Substitutional Ge paired with a C interstitial defect (Ge_Si–C_i) in diamond cubic elemental silicon (charge +1, spin 1/2, about Cs symmetry, nucleus: Si with 4 Si at 2.29 to 2.36 Å, 3.39 Å from the atom with the most spin, mean of 2 alike) was studied in DFT-HSE06 (remark: sensitive to the k-mesh; rough, as it's sensitive to the k-mesh; the isotropic part lacks core polarization), where its ²⁹Si isotropic hyperfine coupling constant equals -33.1 MHz and its ²⁹Si anisotropic HFCC A_aniso (A∥ = A_iso + 2A_aniso) equals -5.97 MHz. Within DFT-HSE06, a substitutional Ti impurity at the Si site paired with a C vacancy defect (TiSi–VC) in 4H-carborundum (4H polytype, charge -1, spin 1/2, on the hexagonal site of C and the quasi-cubic site of Si, about Cs symmetry, nucleus: Si with 3 C at 1.90 to 1.91 Å and 1 Ti at 2.63 Å, 2.63 Å from the atom with the most spin) (remark: the isotropic part lacks core polarization) is found to have a ²⁹Si isotropic hyperfine coupling constant of 34.8 MHz and a ²⁹Si anisotropic HFCC A_aniso (A∥ = A_iso + 2A_aniso) of 1.79 MHz.